Simulation summary

Within r²SCAN+SOC, a neutral Ir vacancy defect in cubic Cu7 Ir1 (space group Fm-3m, no. 225) (32-atom simulation cell) is found to have an electronic density of states near the Fermi level (within about 0.4 eV) of 0.463 states/eV per atom. Within HSE06, tetragonal In4 Mg5 Pd4 (space group I4/m, no. 87) is found to have a calculated bandgap of 0.00 eV. tetragonal Br2 H1 K1 (1 0 0) (space group I4/mcm, no. 140) (d_slab = 14.5 Å) was studied in PBEsol, where its conduction band minimum below the vacuum level equals 2.26 eV. cubic Au2 Mg1 Y1 (space group Fm-3m, no. 225) was studied in BLYP, where its electronic density of states near the Fermi level (within about 0.4 eV) equals 0.549 states/eV per atom. Within BLYP, Ba substituting for Rb in RbKCa2Sb2 (space group P4mm) (1 in 4) (remark: doubtful: it includes the strain energy of another functional's geometry) is found to have a substitution energy E_sub of 0.31 eV. Within WC, Ga substituting for Si in Si (space group Ia-3) (1 in 64) (remark: doubtful) is found to have a net spin magnetisation per cell of 0.006 μB and a maximum site-projected spin moment of 0.001 μB. Within LDA, neutral interstitial Ca in tetragonal Ca1 O4 Ru1 (space group I41/amd, no. 141) (48-atom simulation cell) is found to have a net spin magnetisation per cell of 0.001 μB and a maximum site-projected spin moment of 0.907 μB. Cu2ZnSiSe4 (space group Pmn21) was studied in HSE06, where its calculated largest energy gap near the Fermi level equals 1.687 eV and its calculated energy gap between occupied and unoccupied states equals 1.687 eV. In the lab, it shows a band gap of 2.2 eV (wurtz-stannite, indirect, E parallel to c, extrapolated to 0 K). Pd at the Pt position in tetragonal In5 Pt1 Zr1 (space group P4/mmm, no. 123) (sublattice concentration 1/4) was studied in LDA, where its electronic density of states near the Fermi level (within about 0.4 eV) equals 0.487 states/eV per atom. orthorhombic Br1 Cl1 Pb1 (1 1 0) (space group Pnma, no. 62) (d_slab = 3.9 Å) was studied in r2SCAN, where its conduction band minimum below the vacuum level equals 3.60 eV. Within PBEsol, tetragonal Mg1 Mn1 Sc2 (1 1 0) (space group P4/mmm, no. 123) (d_slab = 8.9 Å) is found to have a net magnetic moment μ of 0.49 μB/atom. Within LDA, a neutral As vacancy defect (next to 4 In) in trigonal As2 Ga2 In1 P1 (space group P3m1, no. 156) (36-atom supercell, referenced to the pure elements) (remark: doubtful: it includes the strain energy of another functional's geometry) is found to have a formation energy of 1.93 eV. orthorhombic Cr1 Rh1 (1 0 0) (space group Cmmm, no. 65) (d_slab = 8.6 Å) was studied in mBEEF, where its electronic density of states near the Fermi level (within about 0.2 eV) equals 1.354 states/eV per atom. Within PBEsol, orthorhombic Nb1 O8 Ti1 W1 (space group Amm2, no. 38) is found to have an electronic density of states near the Fermi level (within about 0.4 eV) of 0.468 states/eV per atom, a spin polarization near EF of -36.08 % and a maximum site-projected spin moment of 0.274 μB. Y at the La position in orthorhombic La1 Ni1 O4 Sr1 (space group Cmcm, no. 63) (sublattice concentration 1/4) was studied in PBEsol (remark: doubtful), where its substitution energy E_sub equals 0.11 eV. Within r²SCAN+SOC, a neutral Ti vacancy defect (site 2 of 4) in tetragonal In2 Ti9 Zn1 (space group P4/mmm, no. 123) (24-atom simulation cell) is found to have an electronic density of states near the Fermi level (within about 0.4 eV) of 1.228 states/eV per atom. monoclinic Ag1 S2 Se2 Y5 (space group C2/m, no. 12) was studied in PET-MAD-S 1.6 (machine-learned potential), where its compression modulus equals 77 GPa. Within PBEsol, Hf at the Ti position (site 2 of 2) in rhombohedral Al4 C6 Ti3 (space group R-3m, no. 166) (sublattice concentration 1/12) is found to have a substitution energy E_sub of -0.32 eV. Within mBEEF, Cl at the Se position (site 2 of 4) in monoclinic As1 K1 Se2 (space group Cc, no. 9) (sublattice concentration 1/16) (remark: doubtful: it includes the strain energy of another functional's geometry) is found to have a substitution energy E_sub of -0.15 eV. A neutral Zr vacancy defect in cubic N1 Sc1 Zr3 (space group Pm-3m, no. 221) (35-atom supercell, referenced to the pure elements) was studied in MACE-MPA-0 (machine-learned potential), where its formation energy equals 3.06 eV. monoclinic Au2 O3 Si1 (space group Cc, no. 9) was studied in r2SCAN, where its atomic volume equals 14.4 Å^3/atom. Within SevenNet-0 (machine-learned potential), O at the S position in rhombohedral S1 Sb1 Sc2 (space group R-3m, no. 166) (sublattice concentration 1/7) is found to have a substitution energy E_sub of -1.04 eV. Within r2SCAN, monoclinic Ca2 O8 Sn1 Ti2 (1 1 0) (space group C2/m, no. 12) (d_slab = 10.5 Å) is found to have a surface formation energy of 0.97 J/m^2. A neutral I-on-Bi antisite in YbBi2O4I (space group P4/mmm) (32-atom cell) was studied in TM, where its electronic density of states near the Fermi level (within about 0.4 eV) equals 0.490 states/eV per atom.